Simulation summary

| compound | symmetry | method | ν (Hill average) | longitudinal sound velocity v_l (polycrystalline) [km s⁻¹] | transverse sound velocity v_t of the polycrystalline aggregate [km s⁻¹] | Θ_D (elastic) [K] |
|---|---|---|---|---|---|---|
| Y2PtCu | Amm2 | DFT-PBEsol | 0.354 | 3.958 | 1.883 | 227.9 |
| V3Zn | Pm-3n | DFT-r2SCAN | 0.405 | 5.745 | 2.292 | 326.6 |